Simulation summary

crystal, symmetry, case, theory, remark, result
reaction AlH3(N(CH3)3)* → AlH3* + N(CH3)3* on Al/Ni-terminated NiAl(110) precovered with 3.0 Me-amd per nm², -, "1.64 nm² cell, Me-amd: N,N'-dimethylacetamidinate", rev-vdW-DF2, getting through the layer probably has a higher barrier, "r(Al···N) of the scissile bond in the transition structure 2.68 angstrom; imaginary frequency of the transition state (magnitude, rigid slab) 36 1/cm; net Bader charge of the adsorbate at the transition state 0.27 e; ZPE correction to the forward barrier 0.01 eV"
3C-SiC, -, "rhenium dopant on a silicon site, defect conc. 1E20/cm3, q = +1, 2 unpaired e⁻, excl. free-carrier scattering", r2SCAN + T-matrix and Boltzmann transport, this method missed its lab check on dopants that give free carriers; the defect's scattering is probably a little low; leaves out scattering by the defect's spin or reorientation, lattice thermal conductivity reduction at room temperature 66 %; increase in thermal resistivity at room temperature 3.9 m K/kW
Mo, Im-3m, "copper atoms randomly occupying molybdenum lattice sites, 12.0 defects per 100 lattice sites, static lattice, directionally averaged", r2SCAN + Kubo-Greenwood on PBEsol geometries, -, residual electrical resistivity 56.0 micro-ohm cm; ρ_res/c (c = defect concentration) 4.7 μΩ cm per % of sites
amorphous In-Ga-O with In:Ga = 2:1, -, "O atom (bonded to 1 In and 2 Ga; 3.43 Å from the defect) at an O vacancy holding one H (charge +1; as H on metal; the missing O was bonded to 1 In and 2 Ga; nearest metals In at 1.6 Å, Ga at 1.9 Å, Ga at 3.2 Å, In at 3.2 Å and Ga at 3.3 Å)", DFT (r2SCAN), such values missed their lab check; a learned potential made the glass; includes a lasting rearrangement of the glass, ¹⁷O quadrupolar coupling constant C_Q 4.99 MHz; EFG asymmetry parameter η 0.74
Si, Fd-3m, "interstitial Ga at the Lomer edge dislocation, Burgers vector 1/2⟨110⟩, line along ⟨110⟩, glide plane (001), core structure: 5/7 ring, one defect per 15.4 Å of line", DFT (r2SCAN), the crystal between the cell's cores is strongly sheared, "d_min(Ga–X) in bulk, X = any neighboring atom, charge state +1 2.48 angstrom; Lowdin charge of Ga, bulk defect in charge state +1 -0.04 e"
"Ge–Si bond-breaking reaction in the etching of SiGe by aqueous OH⁻ with N(CH3)4⁺, modeled by the Ge(OH)3-SiH3 cluster", -, "3 extra explicit H2O, [preassociated etchant] = 1 M, associative mechanism", PBE0-D3(BJ)/SMD//B3LYP-D4, this method missed its lab check; the change with temperature is unreliable; ωB97M-V's barriers for Ge and SiGe are far above those from measured etch rates, decadic logarithm of the Eyring–Polanyi rate per bond in s⁻¹ at 80 °C with the pre-formed etchant complex at 1 mol dm⁻³ 0.5
amorphous SiO2 surface model (OH coverage = 4.1 nm⁻²), -, "band of the Hf-N stretch of N bonded to two C and Hf (mixed with the rock of CH3 bonded to N; symmetric N-C stretch of CH3 bonded to N; one mode per cell) at the reacting site before the step O-H* + (O)2Hf(C5H5)(NMe2)* → (O)3Hf(C5H5)* + HNMe2 (earlier: HfCp(NMe2)3 binds at O-H and loses NMe2 as HNMe2, then the grafted group loses NMe2 as HNMe2 to another O-H), 1.5 nm² supercell", r2SCAN+rVV10, "one small patch, and a learned potential made the glass", average interatomic distance in the bonds that stretch 2.005 angstrom; Cartesian spring constant between the bonded atoms along the internuclear axis 18.7 eV/Å²; band composition (share of the assigned motion) 47 %
theta-Al2O3, -, "nitrogen dopant on an oxygen site neighboring an aluminum vacancy, charge 0, spin 1, on the Al site with 4 O at a mean 1.77 Å and the O site with 3 Al at a mean 1.83 Å, about Cs symmetry, nucleus: O with 4 Al at 1.79 to 2.02 Å, 3.2 Å from the atom with the most spin", DD-PBE0 on HSE06 geometries, -, ¹⁷O A_iso -5.71 MHz; uniaxial hyperfine constant b of the oxygen-17 nucleus (A∥ = a + 2b) -1.04 MHz; CQ(¹⁷O) 0.81 MHz; net spin within the atom's Voronoi cell 0.011 electrons
interstitial H near the interface of SiO2 on relaxed Si0.5Ge0.5(001), -, "0.3 Å into the Si0.5Ge0.5 from interface 1, bonded to 2 Si at charge +1, bonded to 1 Si at charge -1", HISS, one site in one model; the same calculation in HSE06 missed its lab check, effective Hubbard correlation energy U of the defect at charge 0 -0.33 eV
"Hf0.5Zr0.5O2, polar orthorhombic phase (Pca21)", -, "epitaxially strained to the (011) plane of the polar phase at -2% biaxial strain, in its own lowest-energy orientation, single Hf16Zr16O64 SQS", HSE06 on r2SCAN+rVV10 geometries, not checked against measurements, "top of the occupied states relative to that of the polar orthorhombic Pca2_1 film, anion-aligned 0.00 eV; E_CBM − E_CBM(polar Pca21 film), aligned at the anions 0.00 eV"
GaAs, F-43m, "As vacancy at the As core of the Frank partial of vacancy type, Burgers vector 1/3⟨111⟩, line along ⟨110⟩, fault plane (111), lowest core structure found, one defect per 16.0 Å of line", dielectric-dependent r2SCAN hybrid on r2SCAN geometries, "the same calculation in r2SCAN missed its lab check in Si; includes the potential of a charged line, which depends on the cell; may include the metastable core's own relaxation", "defect–dislocation binding energy for q = +1, positive for attraction 3.01 eV"
"OH- and H-passivated Ge(100)-2×1 (one of each per dimer, OH lining one side of the row and H the other)", -, "surface Ge atom (bonded to O and 2 Ge, and to O of the adsorbate; 1.6 Å below the adsorbate-free surface's top heavy atom) beside reacted RuO4 (turned into HO4Ru (with H from the slab, on Ge)), θ = 0.78 nm⁻²", HSE06 ΔSCF on r2SCAN+rVV10 geometries, "its lab check passed, but had no case like this; a 3p hole stands in for the 3d one; other products may be lower", binding energy Eb of the germanium 3d5/2 level with respect to the vacuum level of the surface without adsorbates (calibrated to one measured line) 35.01 eV; binding energy offset of the germanium 3d5/2 photoemission peak from the substrate's own peak 1.05 eV
"C(111):H diamond surface, one H per top C atom", -, "etch step (*C)3CH + OH(g) → (*C)3C• + H2O(g) (OH• taking H), surface unit cell of 0.88 nm²", ωB97M-V//r2SCAN+rVV10, not checked against measurements, "ΔE (separated reactants → separated products) -0.71 eV; energy of the adsorbed products relative to the separated reactants, before desorption -1.02 eV; desorption energy of the product molecule 0.30 eV"
bare (111) surface of cubic bixbyite In2O3, -, "Si atom (in F3Si; bonded to 3 F, and to O of the surface) of reacted SiF4 (split into F3Si (on O) and F (on In)), θ = 0.56 nm⁻²", HSE06 ΔSCF on r2SCAN+rVV10 geometries, not checked against measurements; other products may be lower, ΔBE(Si 2p3/2) vs. gas-phase SiF4 (reference Si bonded to 4 F) -2.93 eV
first transition state in the aqueous cleavage of the Sc-O bond of Sc(OH)2(H2O)-OSi(OH)3 (a cluster model of a silicate of Sc) by F⁻, -, "3 further explicit waters, etchant at 1 mol/L, a path on which the metal first binds the new group; at this point: Sc-F forms", B3LYP-D4/C-PCM, -, internuclear distance of the scissile Sc–O bond to the leaving group 2.049 angstrom; modulus of the imaginary frequency ωi 87 1/cm; interatomic distance r(Sc-F) for the developing bond 2.927 angstrom; attack angle relative to the bond to the leaving group 78 degrees
OH⁻-induced Si–O bond scission in Si(CH3)(OH)2–OSiH3 (low-k OSG cluster model) in aqueous solution, -, "with 4 extra explicit water molecules and 1 M etchant, via an associative route", ωB97M-V/C-PCM//B3LYP-D4, this method missed its lab check, "relative Gibbs energy of the pre-reactive complex (25 °C, separated reactants as zero) -14.5 kJ mol⁻¹; activation free energy from the separated reactants to the first transition state (Si–O bond formation) at 25 °C 44.8 kJ mol⁻¹; G(adduct intermediate) − G(separated reactants) at 25 °C 26.2 kJ mol⁻¹; Gibbs free energy of TS2 (Si–O bond cleavage) relative to the separated reactants at 25 °C 36.9 kJ mol⁻¹; Gibbs energy ΔG of the post-reactive complex relative to the reactants at infinite separation (25 °C) -16.6 kJ mol⁻¹"
the gas-phase protolysis Ru(CH3)Cp(CO)2 + N2H4 → Ru(NH2NH)(CH3)(CO)2 + CpH, -, -, transition-state theory with Eckart tunneling on PW6B95-D3(BJ)//ωB97X-D3(BJ), the same calculation in ωB97M-V missed its lab check on rates, log10 of the high-pressure-limit rate constant (cm³ molecule⁻¹ s⁻¹) at 100 °C -30.3; log10 of the high-pressure-limit rate constant (cm³ molecule⁻¹ s⁻¹) at 200 °C -27.1; log10 of the high-pressure-limit rate constant (cm³ molecule⁻¹ s⁻¹) at 300 °C -24.9; log10 of the high-pressure-limit rate constant (cm³ molecule⁻¹ s⁻¹) at 400 °C -23.4
O_i near the a-HfO2/a-InGaZnO4 interface, -, "0.7 Å into the amorphous InGaZnO4 from interface 2, bonded to 1 Hf + 1 In + 1 O at charge +1, bonded to 2 Hf + 1 In at charge -2, Fermi level at the VBM of amorphous InGaZnO4, against O2 molecules", HISS, one site in one model; not checked against measurements, "ΔEf, charge state +1 -1.92 eV; ΔEf, charge state 0 0.11 eV; ΔEf, charge state -1 3.72 eV"
aqueous-phase oxidation of Si(SiH3)(OH)2-SiH3 (a model cluster for silicon) by HO2⁻ at the Si-Si bond, -, "reactants plus 2 explicit H2O, etchant conc. 1 M, multistep oxidative route", ωB97M-V/SMD//B3LYP-D4, this method missed its lab check, "E_elec(RC) rel. to isolated reactants -75.8 kJ mol⁻¹; ΔE‡_el (separated reactants → TS1, Si-O bond formation) -52.6 kJ mol⁻¹; electronic energy of the intermediate adduct with respect to the isolated reactants -73.7 kJ mol⁻¹; electronic energy of the second transition state relative to the separated reactants, Si-O forms, Si-Si breaks, O-O breaks and H transfer -56.1 kJ mol⁻¹; Eel(product complex) − Eel(separated reactants) -621.4 kJ mol⁻¹"
aqueous-phase oxidation of Si(GeH3)(OH)2-GeH3 (a model cluster for SiGe) with H2SO5 at the Si-Ge bond, -, "multi-step oxidation pathway, 3 extra explicit waters, 1 mol L⁻¹ pre-associated etchant", B3LYP-D4/C-PCM, this method missed its lab check; ωB97M-V's barriers for Ge and SiGe are far above those from measured etch rates, free energy difference at 25 °C between the two points that fix the ωB97M-V barrier (upper minus lower) 63.7 kJ mol⁻¹
Si3N4 on Si(111), -, N atom (bonded to 1 H at 1.02 Å and 2 Si at 1.67 to 1.72 Å; 5.7 Å from the defect's centre; 1.5 Å into the amorphous Si3N4 from the interface) at an N vacancy (charge -1; 1.2 Å into the amorphous Si3N4 from the interface) in a stack, PBEsol ΔSCF on HSE06 geometries, atoms' shifts narrowly missed their lab check; one small model of the interface, ΔEB(N 1s) relative to the same atom in the defect-free system -0.27 eV; contribution of initial-state effects to the nitrogen 1s XPS shift compared with the same atom without the defect -0.26 eV; final-state relaxation contribution to the N 1s BE shift vs. the same atom with no defect -0.01 eV
HCOOH* → HCOO* + H* on acac-precovered Ru(10-15) (1.8 acac/nm²), -, "1.69 nm² cell, acac: acetylacetonate", RPBE//rev-vdW-DF2, "the barrier may be far too high, as the path may not begin at the reactant's lowest pose; any barrier to entering the layer is left out", saddle-point energy with respect to the gaseous reactant -0.06 eV
an extra Ni atom in amorphous GeS2, -, "charge 0, mean over cells", DFT (r2SCAN), a learned potential made the glass; charge or spin leaves the guest in some cells, Bader charge of Ni at the transition state of migration 0.51 e; net spin moment at the migration saddle point 1 μ_B; nearest-neighbor distance of Ni at the transition state of migration 2.17 angstrom; elastic strain energy of the glass network at the migration transition state 1.27 eV
bare monoclinic HfO2(-111), -, "C atom (bonded to 3 H and N; C-N 1.45 Å; one of 7 alike) of intact adsorbed Zr(NMe2)4, coverage 0.76 per nm²", r2SCAN ΔSCF on r2SCAN+rVV10 geometries, "its lab check passed, but had no case like this", binding energy Eb of the carbon 1s level with respect to the vacuum level of the surface without adsorbates (calibrated to one measured line) 290.59 eV
NbC, Fm-3m, beryllium dopant on a carbon site, RPBE on r2SCAN geometries, not checked against measurements; the ideal crystal is unstable in this method, solution energy of Be relative to bulk Be and diamond 1.45 eV
P42/nmc-phase ZrO2 with 1.56% O-site vacancies left uncompensated, -, "Zr32O63 cell, energetically most favorable orientation of this phase when held to the polar phase's (111) plane at -2% equibiaxial strain", HSE06 on r2SCAN+rVV10 geometries, not checked against measurements, calculated energy gap (counting any defect levels) 2.2 eV
dication [Ce(C2H4NO2)(H2O)6]²⁺ in water, -, "dodecahedral, doublet, ligand bound by 1 O on N and 1 carbonyl O, protonated at amide N; ligand, in any protonation state: acetohydroxamate", ωB97M-V/SMD//B3LYP-D4 with no outer waters, -, highest occupied orbital eigenvalue εH -8.628 eV; energy of the lowest unoccupied molecular orbital (which may be diffuse) 0.242 eV; continuum solvation energy -899.5 kJ mol⁻¹; dipole moment in the center-of-mass frame 12.74 D
an extra Ir atom in amorphous Sc2O3, -, "charge 0, mean over cells' lowest sites", DFT (r2SCAN), a learned potential made the glass, atoms-in-molecules (AIM) charge on Ir -0.06 e; total magnetic moment 1 μ_B
"one N2 molecule on suspended, defect-free monolayer InSe", -, -, rev-vdW-DF2 on r2SCAN+rVV10 geometries, "r2SCAN+rVV10 missed its lab check on the few such cases measured; bonds of the sheet break open; partly strain, at r2SCAN+rVV10's lattice constant", "energy at the top of the permeation barrier, measured from the gas-phase level 3.24 eV; permeation barrier from the physisorbed state 3.32 eV; energy barrier from the in-pore well to the highest point of the permeation path 0.99 eV"
a-In–Ga–Zn–O with cation ratio In:Ga:Zn = 3:1:1, -, "O atom (bonded to 3 In and 1 Ga; 3.65 Å from the defect) at interstitial H (charge +1; as a hydroxyl; nearest metals Zn at 2.2 Å, In at 2.4 Å, In at 2.6 Å, Ga at 2.6 Å and In at 2.9 Å)", DFT (r2SCAN), such values missed their lab check; a learned potential made the glass, ¹⁷O quadrupolar coupling constant C_Q -3.43 MHz; EFG asymmetry parameter η 0.84
a-In–Ga–Zn–O with cation ratio In:Ga:Zn = 3:1:2, -, "In atom (with a share of the trapped electrons; neighbours O at 2.15, 2.17, 2.23 and 2.23 Å; nearest metal In at 2.78 Å; 4.21 Å from the defect) at interstitial H (charge -1; as a hydroxyl; nearest metals Ga at 2.3 Å, Zn at 2.5 Å, In at 2.6 Å, In at 2.8 Å and Zn at 2.8 Å)", DFT (r2SCAN), "such values missed their lab check, which had only other elements; a learned potential made the glass; it may ionize in a larger cell; metals trap two of the electrons, and in HSE06 such forms are almost never as stable as charge +1", C_Q (e²qQ/h) of ¹¹⁵In -225 MHz; EFG asymmetry parameter η 0.61
amorphous LaAlO3, -, "reaction Al-O + HCl → Al-Cl + H-O of one molecule with one Al-O bond, at one 1.73 Å bond picked as typical, with the attacked Al bonded to 4 O, and the leaving O to 2 Al and 2 La at angles of 84°, 118° and 131° to the bond", r2SCAN+rVV10, a learned potential made the glass; other bonds change too; the molecule falls apart with no barrier; the attacked bond doesn't fully break; includes a lasting rearrangement of the glass, zero-point vibrational energy correction to the reaction energy (isolated molecule and bare glass as reactants) 0.15 eV